DFT results

hafnon (hafnium orthosilicate), substitutional N impurity at the O site next to a Si antisite on the Hf site, charge 0, spin 1/2, about Cs symmetry, nucleus: O with 2 Si at 1.66 to 1.80 Å and 1 Hf at 2.48 Å, 2.64 Å from the atom with the most spin, mean of 2 alike by hybrid DFT (HSE06) -> ¹⁷O A-tensor eigenvalue of smallest magnitude -4.22 MHz, intermediate-magnitude principal value of the ¹⁷O hyperfine tensor -4.55 MHz, oxygen-17 hyperfine interaction tensor eigenvalue farthest from zero -14.4 MHz, core correction A1c to the ¹⁷O Fermi-contact hyperfine coupling 2.23 MHz
one O atom on a suspended h-BN monolayer with a N-centred tetravacancy (the N and its three nearest neighbours removed), at the energetically deepest site by rev-vdW-DF2 on r2SCAN+rVV10 geometries (remark: bonds of the sheet break open) -> total spin moment Ms 1.87 Bohr magnetons
decomposition of W(CH3)6* to W(CH3)5* + CH3* on t-WSi2(112) with Si termination and a precoverage of 6.4 Cl/nm², surface cell area 1.24 nm² by harmonic transition-state theory on r2SCAN+rVV10//rev-vdW-DF2 (remark: the same calculation in rev-vdW-DF2 missed its lab check on clean surfaces' barriers; the surface itself rearranges; an adsorbed state may be short-lived; only a state on top of the layer, and a chemisorbed one may have been missed; the layer has a lower arrangement that the search missed; the layer rearranges into a higher form than its reference, and a lower one may exist; may include a further rebuilding of the surface; no saddle, as the path falls straight to the products; may be too fast, as any rise to the separated fragments isn't counted; further bonds break past the saddle) -> log10(kf/s⁻¹) at 200 °C 11.7, log10(kf/s⁻¹) at 300 °C 11.7, log10(kf/s⁻¹) at 400 °C 11.6
the second transition state in the aqueous cleavage of the Ge-O bond of Ge(OH)F2-OSiH3 (a cluster model of SiGe's oxide) by water, 3 further explicit waters, in pure water, associative path; at this point: Ge-O forms by ωB97M-V/SMD//B3LYP-D4 -> Ge–O(leaving group) Wiberg bond index 0.70, IAO net charge q(Ge) of the central atom 1.81 e, partial charge on the leaving oxygen from intrinsic atomic orbital analysis -0.99 e, Wiberg bond index of the forming Ge–O bond 0.07
initial complex [Sb(N(CH3)2)3, H] of the gas-phase abstraction channel giving Sb(CH3NCH2)(N(CH3)2)2 + H2, in the doublet electronic state by ωB97X-D3(BJ) -> carbon–hydrogen distance for the bond that the reaction cleaves 1.10 Å, Mayer bond order of the C–H bond broken in the reaction 0.95, H–H distance (bond formed in the reaction) 2.19 Å, H–H Mayer bond order (bond formed in the reaction) 0.00
rhodium aluminide (RhAl) in Pm-3m, substitutional La impurity at the Rh site by DFT (r2SCAN) -> Bader charge on La 0.76 e, atomic magnetic moment of lanthanum 0 Bohr magnetons, defect relaxation volume 23.0 Å^3, minimum La-Al distance 2.82 Å, minimum La-Rh distance 2.98 Å
amorphous Ga-Zn oxide (Ga:Zn = 2:1), O atom (of a hydroxyl; neighbours Ga at 1.89 Å (which has 4 O), Zn at 2.09 Å (4 O), Zn at 2.45 Å (5 O); H at 0.990 Å; 0.99 Å from the defect) at interstitial H (charge -1; as a hydroxyl; nearest metals Ga at 2.2 Å, Ga at 2.2 Å, Zn at 2.4 Å, Ga at 2.9 Å and Ga at 3.1 Å) by HSE06 ΔSCF on r2SCAN geometries (remark: a learned potential made the glass; metals trap two of the electrons; without the cell's charged background, about 0.2 eV higher per unit of positive charge) -> O 1s XPS binding energy shift vs. the mean over O atoms in the defect-free film 0.87 eV
densified SiO2 glass, reaction Si-O + HCl → Si-Cl + H-O of one molecule with one Si-O bond, a single typical 1.63 Å bond between the attacked Si (bound to 4 O) and the leaving O (bound to 2 Si, bond angle 124°) by r2SCAN+rVV10 (remark: the glass is a bond-switching model; the attacked bond doesn't fully break) -> ZPE correction to the barrier measured from the separated reactants (free gas and empty glass) 0.08 eV, zero-point vibrational energy correction to the reaction energy (isolated molecule and bare glass as reactants) 0.17 eV
interstitial H near the interface of h-BN on monolayer WSe2, 3.3 Å into the h-BN from interface 2, bonded to 1 N at charge +1, bonded to 2 B at charge -1 by HSE06+D3(BJ) (remark: one site in one model; one charge is only metastable; includes a wider rearrangement of the stack; not converged with the cell's size; this method missed its lab check; includes rebonding) -> ΔQ between the relaxed geometries of charge states +1 and 0 2.4 amu^½ Å
abstraction reaction SiH3N(CH3)2 + CF3 → SiH3N(CH2)(CH3) + CHF3 in the gas phase by transition-state theory with Eckart tunneling on ωB97M-V//ωB97X-D3(BJ) -> log10 k_HPL at 100 °C (k in cm³/molecule/s) -15.7, log10 k_HPL at 200 °C (k in cm³/molecule/s) -15.3, log10 k_HPL at 300 °C (k in cm³/molecule/s) -15.1, log10 k_HPL at 400 °C (k in cm³/molecule/s) -14.9
interstitial O near the Al2O3/As-terminated In0.5Ga0.5As(001) interface, 0.4 Å into the In0.5Ga0.5As from interface 1, the upper As-terminated (001) face of In0.5Ga0.5As against Al2O3, bonded to 3 Al at charge 0, bonded to 3 Al at charge -2, Fermi level at the VBM of In0.5Ga0.5As, against O2 molecules by DFT (r2SCAN) (remark: one site in one model; the defect moves or rebonds away from this site; not checked against measurements) -> defect formation energy E_f for q = 0 -2.98 eV
baddeleyite-type hafnium dioxide, substitutional In impurity at the Hf site next to a substitutional Si impurity at the Hf site, charge 0, spin 1/2, about C1 symmetry, nucleus: Hf with 7 O at 2.05 to 2.23 Å, 3.1 Å from the atom with the most spin by r2SCAN on HSE06 geometries (remark: a lower, rearranged state exists; the isotropic part lacks core polarization) -> ¹⁷⁷Hf isotropic hyperfine parameter a_iso -9.36 MHz, ¹⁷⁷Hf anisotropic hyperfine parameter b (A∥ = a + 2b) -0.45 MHz
clean Cu(111), surface Cu atom (bonded to 9 Cu, and to Cl of the adsorbate; level with the adsorbate-free surface's top heavy atom; one of 3 alike) beside the adsorbed product of the step BCl3 → BCl2* + Cl*, surface concentration Γ = 1.14 nm⁻² by r2SCAN ΔSCF on r2SCAN+rVV10 geometries (remark: its lab check passed, but had no case like this; the product may have lower forms) -> BE(Cu 2p3/2) relative to the Fermi edge with single-line experimental calibration 932.59 eV, Cu 2p3/2 relative binding energy (substrate line set to zero) -0.21 eV, initial-state contribution to the substrate-referenced copper 2p3/2 binding-energy shift -0.35 eV, Cu 2p3/2 final-state shift vs. the substrate line 0.14 eV
dinickel silicide (Ni2Si) in Pnma, Ca diffusion by exchange with a vacancy, replacing nickel, paired with a nickel vacancy, b the shortest and c the longest axis by RPBE on r2SCAN geometries (remark: the same calculation in r2SCAN missed its lab check; an upper bound) -> diffusion activation energy at constant vacancy concentration 1.04 eV
polar Pca2₁ phase of HfO2 with 6.25 cat.% Sc and compensating vacancies on 1.56% of O sites, (111) film, equibiaxial strain -2%, one SQS realization (Hf30Sc2O63), lowest unconstrained path found for polarization switching in 32 f.u. by r2SCAN+rVV10 (remark: not checked against measurements) -> barrier height for polarization switching 33.4 meV per formula unit
ordered Hf0.5Zr0.5O2 in Pc, substitutional C impurity at the O site next to a substitutional Si impurity at the Hf site, polar orthorhombic phase, Hf and Zr in alternate (001) planes, charge -1, spin 1/2, on the O site with 2 Hf and 2 Zr at a mean 2.19 Å, about C1 symmetry, nucleus: Si with 3 O at 1.67 to 1.74 Å and 1 C at 1.87 Å, part of the defect, 1.87 Å from the atom with the most spin by hybrid DFT (HSE06) (remark: this charge is never the stable one; the isotropic part lacks core polarization) -> isotropic HFCC of ²⁹Si 44.0 MHz, ²⁹Si anisotropic HFCC A_aniso (A∥ = A_iso + 2A_aniso) 1.04 MHz